DFT results

At the DFT (r2SCAN) level, Al3NPAs in P3m1, trigonal (+1% biaxial strain in the (0001) plane) shows a lowest q = 0 optical phonon frequency ν_opt (minus sign if imaginary) of 87.37 cm-1.
At the PET-OMAD-S (machine-learned potential) level, WSi3O8 in Cmmm, orthorhombic shows a lowest q = 0 optical phonon frequency ν_opt (minus sign if imaginary) of 185.6 cm-1.
At the DFT-PBEsol level, GaAlBN3 in P3m1, trigonal (at 2.5 GPa) shows a lowest q = 0 optical phonon frequency ν_opt (minus sign if imaginary) of 137.5 cm-1.
According to SevenNet-l3i5 (machine-learned potential), In2GaAlO6 in P-6m2, hexagonal (at 6 GPa) has a lowest q = 0 optical phonon frequency ν_opt (minus sign if imaginary) of 87.45 cm-1.
According to vdW-DF-cx, SnSi5 in Imm2, orthorhombic has a lowest q = 0 optical phonon frequency ν_opt (minus sign if imaginary) of 85.46 cm-1.
At the PET-OMat-S (machine-learned potential) level, CoPt3AgCd3 in P4mm, tetragonal shows a lowest q = 0 optical phonon frequency ν_opt (minus sign if imaginary) of 63.06 cm-1.
According to MACE-MPA-0 (machine-learned potential), rocksalt NaF (+2% uniaxial strain along [110], other dimensions held) has a lowest q = 0 optical phonon frequency ν_opt (minus sign if imaginary) of 186.0 cm-1.
According to MACE-MPA-0 (machine-learned potential), Ba2SrPb3O9 in Pm, monoclinic has a lowest q = 0 optical phonon frequency ν_opt (minus sign if imaginary) of 20.20 cm-1.
According to BLYP, Cs2LiLaF6 in Fm-3m, cubic has a lowest q = 0 optical phonon frequency ν_opt (minus sign if imaginary) of 53.00 cm-1.
At the RPBE level, alpha-LiAlO2 (-1.5% uniaxial strain along [0001], other dimensions held) shows a lowest q = 0 optical phonon frequency ν_opt (minus sign if imaginary) of 236.8 cm-1 and a mean electronic dielectric constant ε∞ of 3.100.
At the PBE+D3(BJ) level, InGaN2 in P-4m2, tetragonal shows a lowest q = 0 optical phonon frequency ν_opt (minus sign if imaginary) of 143.4 cm-1.
At the EAM (force field) level, Cu4Co3Ni in P4/mmm, tetragonal shows a lowest q = 0 optical phonon frequency ν_opt (minus sign if imaginary) of 74.47 cm-1.
According to GFN1-xTB (tight binding), wurtzite SiC (+1.5% biaxial strain in the (0001) plane, other dimensions held) has a lowest q = 0 optical phonon frequency ν_opt (minus sign if imaginary) of 231.5 cm-1.
At the PET-OMAD-S (machine-learned potential) level, Sc4In3N7 in R-3m, rhombohedral (R-3m order with 43% unlike pairs) shows a lowest q = 0 optical phonon frequency ν_opt (minus sign if imaginary) of 65.30 cm-1.
According to DFT-PBE, Al2AsSb in P-4m2 has a lowest q = 0 optical phonon frequency ν_opt (minus sign if imaginary) of 80.83 cm-1.
According to MACE-MPA-0 (machine-learned potential), TiWNbCo9 in P4mm has a lowest q = 0 optical phonon frequency ν_opt (minus sign if imaginary) of 98.82 cm-1.
According to PET-OMAD-S (machine-learned potential), In4GaAlAs6 in P3m1, trigonal has a lowest q = 0 optical phonon frequency ν_opt (minus sign if imaginary) of 28.32 cm-1.
At the DFT-PBEsol level, dhcp Mg in P63/mmc shows a lowest q = 0 optical phonon frequency ν_opt (minus sign if imaginary) of 88.45 cm-1.
According to DFT-PBEsol, Al2PAs in P3m1, trigonal (-3% uniaxial strain along [0001]) has a lowest q = 0 optical phonon frequency ν_opt (minus sign if imaginary) of 75.88 cm-1 and a mean electronic dielectric constant ε∞ of 8.952.
According to DFT-PBE, HfTa2C3 in I4/mmm, tetragonal has a lowest q = 0 optical phonon frequency ν_opt (minus sign if imaginary) of 136.6 cm-1.
At the MACE-MPA-0 (machine-learned potential) level, CSi2N4 in P21/m, monoclinic (+1% uniaxial strain along [010]) shows a lowest q = 0 optical phonon frequency ν_opt (minus sign if imaginary) of -350.6 cm-1.
According to PET-OMAD-S (machine-learned potential), tetragonal WSi2 in I4/mmm, tetragonal (+2.4% uniaxial strain along [110]) has a lowest q = 0 optical phonon frequency ν_opt (minus sign if imaginary) of 224.3 cm-1.
At the DFT-PBE level, alpha-quartz BeF2 in P3121, trigonal shows a lowest q = 0 optical phonon frequency ν_opt (minus sign if imaginary) of 85.36 cm-1, a mean electronic dielectric constant ε∞ of 1.788, a direction-averaged n(0) of 1.337 and a birefringence Δn (ne − no) of 0.003. Measurements on BeF2 (amorphous) find a refractive index of 1.275 (visible light, printed wavelength doubtful).
At the DFT-PBE level, L12 Pd3Sn (+1% uniaxial strain along [111]) shows a lowest q = 0 optical phonon frequency ν_opt (minus sign if imaginary) of 98.23 cm-1.